Ruddlesden-Popper Sr2TiO4 (I4/mmm), (001) surface, ending in O over Sr by r²SCAN -> surface relaxation Δz of the outer O atoms (relative to the slab center, outward positive) -0.02 angstrom
ordered W0.5Mo0.5S2(010) surface (Amm2), terminated by 2 S over WMo by r2SCAN+rVV10 -> surface relaxation Δz of the outer S atoms (relative to the slab center, outward positive) 0.00 angstrom
Sn3Ba(10-10) surface (P6_3/mmc), terminated by Ba over Sn by r²SCAN -> surface relaxation Δz of the outer Ba atoms (relative to the slab center, outward positive) -0.31 angstrom
BaP8 (P-1), (001) surface, ending in P over P and BaP by r²SCAN -> surface relaxation Δz of the outer P atoms (relative to the slab center, outward positive) 0.01 angstrom
Ni2In3 (P-3m1), (0001) surface, ending in In over Ni by r²SCAN -> surface relaxation Δz of the outer In atoms (relative to the slab center, outward positive) 0.00 angstrom
C2H5AgN2O5(100) surface (P2_1/c), terminated by H (out of CH2) over H, H, C, N, O, CH (out of CH2) and H by r2SCAN+rVV10 -> surface relaxation Δz of the outer H atoms (relative to the slab center, outward positive) -0.01 angstrom
Co4Zr4Ge7(101) surface (I4/mmm), terminated by half a plane of Zr2Ge2 over 2 Co by r²SCAN -> surface relaxation Δz of the outer Zr atoms (relative to the slab center, outward positive) -0.16 angstrom, surface relaxation Δz of the outer Ge atoms (relative to the slab center, outward positive) -0.03 angstrom
TiAsSe (Immm), (001) surface, ending in Se over Ti by r²SCAN -> surface relaxation Δz of the outer Se atoms (relative to the slab center, outward positive) -0.42 angstrom
Pr5B2C5(100) surface (P4/ncc), terminated by Pr over C and B by r²SCAN -> surface relaxation Δz of the outer Pr atoms (relative to the slab center, outward positive) -0.18 angstrom
Al3Ho2Si2(001) surface (C2/m), terminated by Si over Ho by r²SCAN -> surface relaxation Δz of the outer Si atoms (relative to the slab center, outward positive) 0.09 angstrom
TiCuB (Cmcm), (100) surface, ending in TiCuB over TiCuB by r²SCAN -> surface relaxation Δz of the outer Cu atoms (relative to the slab center, outward positive) -0.10 angstrom, surface relaxation Δz of the outer Ti atoms (relative to the slab center, outward positive) -0.04 angstrom, surface relaxation Δz of the outer B atoms (relative to the slab center, outward positive) -0.18 angstrom
Ti2Co6B (Fm-3m), (111) surface, ending in TiCo3 over B by r²SCAN -> surface relaxation Δz of the outer Ti atoms (relative to the slab center, outward positive) -0.05 angstrom, surface relaxation Δz of the outer Co atoms (relative to the slab center, outward positive) 0.01 angstrom
Ni3Fe(001) surface (C2/m), terminated by half a plane of Ni over Ni and Fe by r²SCAN -> surface relaxation Δz of the outer Ni atoms (relative to the slab center, outward positive) -0.14 angstrom
Sn4Ni3(001) surface (C2/m), terminated by Ni over Sn by r²SCAN -> surface relaxation Δz of the outer Ni atoms (relative to the slab center, outward positive) -0.25 angstrom
Nb3TiO6(21-34) surface (R-3), terminated by Nb3TiO6 over Nb3TiO6 by r2SCAN+U -> surface relaxation Δz of the outer Ti atoms (relative to the slab center, outward positive) -0.26 angstrom
MoMgCa2O6(010) surface (P2_1/c), terminated by O over O by r²SCAN -> surface relaxation Δz of the outer O atoms (relative to the slab center, outward positive) -0.09 angstrom
CuLuO2(11-20) surface (R-3m), terminated by CuLuO2 over CuLuO2 by r²SCAN -> surface relaxation Δz of the outer Lu atoms (relative to the slab center, outward positive) -0.19 angstrom, surface relaxation Δz of the outer O atoms (relative to the slab center, outward positive) -0.10 angstrom, surface relaxation Δz of the outer Cu atoms (relative to the slab center, outward positive) -0.16 angstrom
Bi3AsTe3(101) surface (P2_1/m), terminated by Bi over AsTe3 by r2SCAN+rVV10 -> surface relaxation Δz of the outer Bi atoms (relative to the slab center, outward positive) -0.14 angstrom
TiCuAgTe3(20-1) surface (C2/m), terminated by Te over Te and TiTe by r2SCAN+rVV10 -> surface relaxation Δz of the outer Te atoms (relative to the slab center, outward positive) 0.02 angstrom
SnPdLaGe(010) surface (Cmcm), terminated by Sn over La by r²SCAN -> surface relaxation Δz of the outer Sn atoms (relative to the slab center, outward positive) -0.02 angstrom
Zn3N2 (Ia-3), (111) surface, ending in 3 Zn over 6 Zn, 3 Zn and 6 N by r²SCAN -> surface relaxation Δz of the outer Zn atoms (relative to the slab center, outward positive) -0.28 angstrom
Mn2S3 (R-3), (10-11) surface, ending in half a plane of S over half a plane of Mn, half a plane of S and S by r²SCAN -> surface relaxation Δz of the outer S atoms (relative to the slab center, outward positive) -0.06 angstrom
MoBaOF4(110) surface (Pbcm), terminated by F over Ba by r2SCAN+U -> surface relaxation Δz of the outer F atoms (relative to the slab center, outward positive) -0.14 angstrom
In2Mg2Ca2N(101) surface (I4_1/amd), terminated by Mg over CaN, Mg and In by r²SCAN -> surface relaxation Δz of the outer Mg atoms (relative to the slab center, outward positive) -0.40 angstrom
ordered Ba0.5Ca0.5SnO3(010) surface (Pmn2_1), terminated by 2 O over BaSn2O by r²SCAN -> surface relaxation Δz of the outer O atoms (relative to the slab center, outward positive) -0.30 angstrom
CdNi4Nd(100) surface (F-43m), terminated by half a plane of Cd over 2 Ni by r²SCAN -> surface relaxation Δz of the outer Cd atoms (relative to the slab center, outward positive) -0.11 angstrom
Mo3TlSe3(10-10) surface (P6_3/m), terminated by Se over Tl by r²SCAN -> surface relaxation Δz of the outer Se atoms (relative to the slab center, outward positive) -0.01 angstrom
orthorhombic perovskite AlScO3(001) surface, terminated by O over 2 O and Sc by r²SCAN -> surface relaxation Δz of the outer O atoms (relative to the slab center, outward positive) -1.12 angstrom
Sr6YGaB6O18(31-42) surface (R-3), terminated by Sr (out of Sr3B3O4) over O, half a plane of O, half a plane of O, Sr2B3O4 (out of Sr3B3O4) and 2 O by r²SCAN -> surface relaxation Δz of the outer Sr atoms (relative to the slab center, outward positive) -0.24 angstrom
CuYCaSe2S(010) surface (Cmcm), terminated by Ca over 2 Se by r²SCAN -> surface relaxation Δz of the outer Ca atoms (relative to the slab center, outward positive) -0.79 angstrom
Fe2MnB4(112) surface (Immm), terminated by B over FeB by r²SCAN -> surface relaxation Δz of the outer B atoms (relative to the slab center, outward positive) -0.06 angstrom
columbite Nb2CoO6(110) surface, terminated by O over O and CoNb by r2SCAN+U -> surface relaxation Δz of the outer O atoms (relative to the slab center, outward positive) 0.05 angstrom